Calculated properties

Formula & Method & Remark & Result \\
\hline
glassy SiO₂–ZrO₂–MgO–P₂O₅ (58.2 mol% SiO₂, 19 mol% ZrO₂, 16.9 mol% MgO, 5.8 mol% P₂O₅) & r2SCAN+rVV10 & a learned potential made the glass & dens. 2.953 g cm⁻³; Young modulus 80.100 GPa; mean coordination of the cations 4.457; avg. bond length 1.794 Å; energy of formation -2.998 eV per atom \\
glassy Ga₁₄As₂₄Sb₁₄Se₄₈ (at.%) & r2SCAN+rVV10 & a learned potential made the glass & dens. 4.884 g cm⁻³; Young modulus 24.198 GPa; mean coordination 2.840; avg. bond length 2.510 Å; energy of formation -0.236 eV per atom \\
glassy Ge₂₇Sb₃₄Se₃₉ (at.%) & r2SCAN+rVV10 & a learned potential made the glass & dens. 5.241 g cm⁻³; Young modulus 28.830 GPa; mean coordination 2.940; avg. bond length 2.609 Å; energy of formation -0.058 eV per atom \\
glassy Ge₁₁Te₈₉ (at.%) & r2SCAN+rVV10 & a learned potential made the glass & mass density ρ_m 5.62 g cm⁻³ \\
glassy SnO₂-ZnO (molar ratio 52:48) & r2SCAN+rVV10 & a learned potential made the glass & dens. 6.190 g cm⁻³; Young modulus 115.657 GPa; mean coordination of the cations 5.164; avg. bond length 2.040 Å; energy of formation -1.691 eV per atom \\
melt-quenched amorphous Zr₆₅Ni₁₉Ir₉W₇ (at.%) & r²SCAN & a learned potential made the glass & dens. 8.639 g cm⁻³; mean coordination 12.403; avg. bond length 3.024 Å; energy of formation -0.223 eV per atom \\
melt-quenched amorphous Co₅₁Fe₂₆Mo₁₃B₁₀ (at.%) & r²SCAN & a learned potential made the glass & dens. 8.539 g cm⁻³; mean coordination 12.365; avg. bond length 2.527 Å; energy of formation 0.113 eV per atom \\
melt-quenched amorphous Fe₅₁Co₃₆Nb₁₃ (at.%) & r²SCAN & a learned potential made the glass; some cells are partly ordered & mass density ρ_m 8.27 g cm⁻³ \\
glassy Al₀.₄₈Si₀.₄₂Sr₀.₁O₁.₃₈N₀.₁₉ & a learned potential & - & dens. 2.877 g cm⁻³; number density 76.395 atoms/nm³; average cation CN 4.419 \\
glassy TiO₂–Ta₂O₅–BaO (71 mol% TiO₂, 18.3 mol% Ta₂O₅, 10.7 mol% BaO) & r2SCAN+rVV10 & a learned potential made the glass & dens. 5.506 g cm⁻³; Young modulus 99.429 GPa; mean coordination of the cations 5.990; avg. bond length 2.077 Å; energy of formation -3.237 eV per atom \\
amorphous Hf56Si32Ta12 oxide & r2SCAN+rVV10 & a learned potential made the glass & dens. 6.669 g cm⁻³; Young modulus 99.881 GPa; mean coordination of the cations 5.323; avg. bond length 1.966 Å; energy of formation -3.341 eV per atom \\
amorphous Si73Mg15Y12 oxide & r2SCAN+rVV10 & a learned potential made the glass & dens. 2.809 g cm⁻³; Young modulus 81.922 GPa; mean coordination of the cations 4.407; avg. bond length 1.811 Å; energy of formation -3.065 eV per atom \\